Simulation summary

ZnO grown at 1300 °C (anion share 1) with Li at a doping level of 10^18 cm⁻³ / our DFT code (r2SCAN) / Fermi energy at 300 K: 0.172 eV / acceptor ionization energy: 0.234 eV / log₁₀ solid solubility (cm⁻³): 21.21 / μ − μ_sat: -1.66 eV
GeO2 doped to 10^17.5 cm⁻³ with aluminum and grown at 475 °C in 10^0 bar of hydrogen with the anion chemical potential a fraction 1 of the way from the anion-poor to the anion-rich limit / VASP (PBEsol with hybrid band edges) (remark: hydrogen from H2 or its compound with the anion, whichever gives it the lower chemical potential) / Fermi energy at 300 K: 0.809 eV / acceptor ionization energy: 0.313 eV / log10(compensating charge concentration [cm^-3]): 17.45 / μ − μ_sat: -0.179 eV
cubic GaN:Mg (N_Mg = 10^16 cm⁻³, T_growth = 1300 °C, anion share = 0) / our DFT code (r2SCAN) / Fermi energy at 300 K: 1.82 eV / acceptor ionization energy: 0.127 eV